Relaxed structures from a DFT study of Al(N(CH3)2)F adsorbed on Al/Ru-terminated RuAl(110)

They can include metastable forms and reference structures, such as a clean host or a free molecule. Learned potentials proposed many of the starting structures, and made any amorphous part.

A slab (Al33C2FH6NRu32), relaxed in rev-vdW-DF2 with the first 32 atoms held:
75
Lattice="10.3674 0 0 -3.4558 9.7744 0 0 0 22.5" pbc="T T F"
Ru 0.864 1.222 6
Al 3.456 1.222 6
Ru 6.048 1.222 6
Al 8.639 1.222 6
Al 0 3.665 6
Ru 2.592 3.665 6
Al 5.184 3.665 6
Ru 7.776 3.665 6
Ru -0.864 6.109 6
Al 1.728 6.109 6
Ru 4.32 6.109 6
Al 6.912 6.109 6
Al -1.728 8.553 6
Ru 0.864 8.553 6
Al 3.456 8.553 6
Ru 6.048 8.553 6
Al 0 0 8.116
Ru 2.592 0 8.116
Al 5.184 0 8.116
Ru 7.776 0 8.116
Ru -0.864 2.444 8.116
Al 1.728 2.444 8.116
Ru 4.32 2.444 8.116
Al 6.912 2.444 8.116
Al -1.728 4.887 8.116
Ru 0.864 4.887 8.116
Al 3.456 4.887 8.116
Ru 6.048 4.887 8.116
Ru -2.592 7.331 8.116
Al 0 7.331 8.116
Ru 2.592 7.331 8.116
Al 5.184 7.331 8.116
Ru 0.858 1.22 10.219
Al 3.454 1.234 10.214
Ru 6.048 1.217 10.215
Al -0.014 3.647 10.223
Ru 2.58 3.681 10.21
Al 5.177 3.66 10.205
Ru 7.778 3.659 10.219
Ru -0.846 6.103 10.211
Al 1.742 6.128 10.211
Ru 4.33 6.105 10.211
Al 6.923 6.111 10.214
Al -1.731 8.544 10.204
Al 3.442 8.534 10.173
Ru 0.856 8.561 10.21
Ru 6.043 8.55 10.213
Al 8.653 1.242 10.262
Al 10.333 0 12.31
Al 1.748 2.437 12.315
Al 6.923 2.417 12.309
Ru 4.316 2.472 12.304
Ru 0.869 4.895 12.278
Al 3.443 4.918 12.344
Ru 6.04 4.87 12.289
Al 8.626 4.902 12.317
Ru -2.564 7.339 12.305
Al 0.036 7.329 12.343
Ru 2.625 7.376 12.308
Ru 4.291 9.731 12.322
Ru -0.878 9.759 12.286
Al 5.16 0.024 12.361
Al 5.217 7.316 12.362
Ru -0.818 2.505 12.505
Al 8.357 0.909 14.453
N -0.824 2.38 14.723
H 0.894 1.134 14.959
H 7.952 3.765 15.043
H 1.178 2.864 15.285
H -0.782 4.427 15.32
C 0.447 2.041 15.394
C 8.951 3.529 15.438
F 7.84 0.423 15.973
H 0.274 1.866 16.472
H 8.859 3.3 16.515

A slab (Al33C2FH6NRu32), relaxed in rev-vdW-DF2 with the first 32 atoms held:
75
Lattice="10.3674 0 0 -3.4558 9.7744 0 0 0 22.5" pbc="T T F"
Ru 0.864 1.222 6
Al 3.456 1.222 6
Ru 6.048 1.222 6
Al 8.639 1.222 6
Al 0 3.665 6
Ru 2.592 3.665 6
Al 5.184 3.665 6
Ru 7.776 3.665 6
Ru -0.864 6.109 6
Al 1.728 6.109 6
Ru 4.32 6.109 6
Al 6.912 6.109 6
Al -1.728 8.553 6
Ru 0.864 8.553 6
Al 3.456 8.553 6
Ru 6.048 8.553 6
Al 0 0 8.116
Ru 2.592 0 8.116
Al 5.184 0 8.116
Ru 7.776 0 8.116
Ru -0.864 2.444 8.116
Al 1.728 2.444 8.116
Ru 4.32 2.444 8.116
Al 6.912 2.444 8.116
Al -1.728 4.887 8.116
Ru 0.864 4.887 8.116
Al 3.456 4.887 8.116
Ru 6.048 4.887 8.116
Ru -2.592 7.331 8.116
Al 0 7.331 8.116
Ru 2.592 7.331 8.116
Al 5.184 7.331 8.116
Al 3.453 1.229 10.204
Ru 6.039 1.229 10.21
Al 8.636 1.224 10.231
Al 0.011 3.675 10.168
Ru 2.594 3.668 10.207
Al 5.179 3.669 10.206
Ru 7.766 3.671 10.21
Ru -0.866 6.108 10.209
Al 1.726 6.11 10.219
Ru 4.318 6.106 10.207
Al 6.904 6.109 10.204
Al -1.721 8.548 10.194
Al 3.45 8.539 10.168
Ru 0.864 8.554 10.209
Ru 0.853 1.198 10.265
Ru 6.066 8.571 10.266
Al 1.757 2.43 12.326
Al 6.928 2.432 12.322
Ru -0.847 2.515 12.299
Ru 4.327 2.468 12.299
Ru 0.837 4.841 12.298
Al 3.422 4.911 12.347
Ru 6.027 4.872 12.299
Ru -2.55 7.319 12.273
Al 0.048 7.297 12.349
Al 5.206 7.308 12.327
Ru 2.627 7.372 12.298
Ru -0.838 9.739 12.273
Ru 4.259 9.734 12.299
Al 5.161 0.021 12.359
Al 8.612 4.902 12.359
Al -3.438 9.762 12.602
Al 8.689 1.186 14.308
N 10.252 0.082 14.675
H 1.154 1.771 14.964
H 5.629 8.095 14.964
H 1.936 0.19 15.272
H 7.381 7.886 15.271
C 0.995 0.763 15.376
C 6.526 8.581 15.376
F 7.977 1.69 15.741
H 0.769 0.866 16.451
H 6.352 8.76 16.451

A slab (Al33C2FH6NRu32), relaxed in rev-vdW-DF2 with the first 32 atoms held:
75
Lattice="10.3674 0 0 -3.4558 9.7744 0 0 0 22.5" pbc="T T F"
Ru 0.864 1.222 6
Al 3.456 1.222 6
Ru 6.048 1.222 6
Al 8.639 1.222 6
Al 0 3.665 6
Ru 2.592 3.665 6
Al 5.184 3.665 6
Ru 7.776 3.665 6
Ru -0.864 6.109 6
Al 1.728 6.109 6
Ru 4.32 6.109 6
Al 6.912 6.109 6
Al -1.728 8.553 6
Ru 0.864 8.553 6
Al 3.456 8.553 6
Ru 6.048 8.553 6
Al 0 0 8.116
Ru 2.592 0 8.116
Al 5.184 0 8.116
Ru 7.776 0 8.116
Ru -0.864 2.444 8.116
Al 1.728 2.444 8.116
Ru 4.32 2.444 8.116
Al 6.912 2.444 8.116
Al -1.728 4.887 8.116
Ru 0.864 4.887 8.116
Al 3.456 4.887 8.116
Ru 6.048 4.887 8.116
Ru -2.592 7.331 8.116
Al 0 7.331 8.116
Ru 2.592 7.331 8.116
Al 5.184 7.331 8.116
Ru 0.868 1.224 10.215
Al 3.467 1.24 10.171
Ru 6.054 1.214 10.211
Al 8.641 1.229 10.205
Al 5.17 3.648 10.211
Al -0.012 3.665 10.214
Ru 2.581 3.67 10.21
Ru 7.758 3.671 10.209
Ru -0.866 6.117 10.219
Al 1.734 6.114 10.204
Ru 4.33 6.095 10.21
Al 6.923 6.128 10.226
Al 3.458 8.543 10.215
Ru 0.864 8.558 10.213
Ru 6.055 8.553 10.219
Al -1.742 8.535 10.264
Al 0.028 0 12.306
Ru 2.625 0.046 12.325
Ru 7.79 0.013 12.29
Ru 4.285 2.395 12.306
Al 6.876 2.445 12.344
Ru 9.473 2.439 12.303
Al -1.718 4.872 12.315
Ru 0.871 4.909 12.288
Al 3.468 4.853 12.343
Ru 6.04 4.878 12.28
Ru 2.592 7.3 12.304
Al 5.164 7.337 12.318
Al -0.014 7.367 12.311
Al 1.693 2.462 12.36
Al 1.756 9.747 12.362
Ru 7.733 7.27 12.504
Al -1.556 8.932 14.45
N -2.511 7.303 14.725
H -0.747 6.121 14.953
H 6.009 8.321 15.058
H 8.096 5.257 15.288
H 5.947 6.556 15.319
C -1.751 6.228 15.392
C 6.574 7.459 15.443
F -1.328 9.618 15.963
H -1.642 6.451 16.469
H 6.759 7.615 16.521

A slab (Al33C2FH6NRu32), relaxed in rev-vdW-DF2 with the first 32 atoms held:
75
Lattice="10.3674 0 0 -3.4558 9.7744 0 0 0 22.5" pbc="T T F"
Ru 0.864 1.222 6
Al 3.456 1.222 6
Ru 6.048 1.222 6
Al 8.639 1.222 6
Al 0 3.665 6
Ru 2.592 3.665 6
Al 5.184 3.665 6
Ru 7.776 3.665 6
Ru -0.864 6.109 6
Al 1.728 6.109 6
Ru 4.32 6.109 6
Al 6.912 6.109 6
Al -1.728 8.553 6
Ru 0.864 8.553 6
Al 3.456 8.553 6
Ru 6.048 8.553 6
Al 0 0 8.116
Ru 2.592 0 8.116
Al 5.184 0 8.116
Ru 7.776 0 8.116
Ru -0.864 2.444 8.116
Al 1.728 2.444 8.116
Ru 4.32 2.444 8.116
Al 6.912 2.444 8.116
Al -1.728 4.887 8.116
Ru 0.864 4.887 8.116
Al 3.456 4.887 8.116
Ru 6.048 4.887 8.116
Ru -2.592 7.331 8.116
Al 0 7.331 8.116
Ru 2.592 7.331 8.116
Al 5.184 7.331 8.116
Ru 0.882 1.216 10.21
Al 3.47 1.241 10.212
Ru 6.059 1.217 10.21
Al 8.652 1.224 10.213
Al 5.171 3.647 10.173
Al -0.002 3.658 10.205
Ru 2.585 3.674 10.211
Ru 7.771 3.664 10.215
Ru -0.871 6.109 10.218
Al 1.726 6.12 10.214
Ru 4.319 6.104 10.213
Al -1.741 8.533 10.224
Al 3.449 8.546 10.204
Ru 6.048 8.546 10.219
Ru 0.852 8.567 10.211
Al 6.926 6.128 10.263
Ru 2.598 0.008 12.278
Al 5.17 0.033 12.343
Al 10.356 0.016 12.314
Ru -0.835 2.449 12.305
Al 1.762 2.442 12.344
Ru 4.352 2.49 12.308
Ru 6.017 4.845 12.324
Ru 0.851 4.874 12.289
Al 8.612 4.889 12.308
Al 0.019 7.323 12.317
Al 5.196 7.297 12.311
Ru 2.591 7.36 12.305
Ru 4.311 9.756 12.285
Al 6.943 2.429 12.361
Al 3.431 4.913 12.363
Ru -2.549 7.394 12.505
Al 6.736 5.73 14.452
N 7.692 7.36 14.724
H 5.923 8.534 14.951
H -0.822 6.355 15.053
H -0.772 8.118 15.319
H -2.924 9.407 15.278
C -1.392 7.211 15.442
C 6.929 8.434 15.389
F 6.505 5.048 15.966
H -1.576 7.051 16.52
H 6.824 8.216 16.468
